Simulation summary

* ScCo2Ag (P4/mmm): SCAN+rVV10 (remark: doubtful: it relaxed to a cell whose proportions differ from the given one's by over 8%) electronic density of states near the Fermi level (within about 0.2 eV) 0.539 states/eV per atom, average Fermi velocity 4.135 10⁵ m/s, spin polarisation of the electronic states near the Fermi level -32.12 %, largest single-site spin moment (m_max) 1.544 Bohr magnetons